Simulation summary

[r2SCAN+rVV10] Sc4AlN3 (P63/mmc): formation energy = -1.8 eV/atom
[r2SCAN] Ni10SnP3 (P-3m1): formation energy = -0.4 eV/atom
[r2SCAN] Zr₅As₂Te₄ (C2/m): formation energy = -1.2 eV/atom
[r2SCAN] RaZn(CO₃)₂ (R3̄): formation energy = -2.0 eV/atom
[r2SCANh] GdFeO3-type barium zirconium trisulfide: formation energy = -2.2 eV/atom
[r2SCAN] gold aluminum titanium oxide AuAl₁₆Ti₇O₄₀ (Fmm2): formation energy = -3.1 eV/atom
[r2SCAN+rVV10] BiSbS₃ (Pnma): formation energy = -0.4 eV/atom
[r2SCAN] Al2WO6 (Pbcn): formation energy = -2.8 eV/atom